Crystal & Symmetry & Method & Lowest Γ-point phonon frequency excluding acoustic modes (imaginary reported as negative) [cm⁻¹] & Average κ$_L$ at 300 K [W/mK] & Lattice thermal conductivity perpendicular to the c axis at 300 K [W/mK] & Average κ$_L$ at 300 K (isotopically pure) [W/mK] \\
\hline
In5GaAs3P3 & P3m1 & r²SCAN & 32.31 & 19.54 & 22.10 & 19.64 \\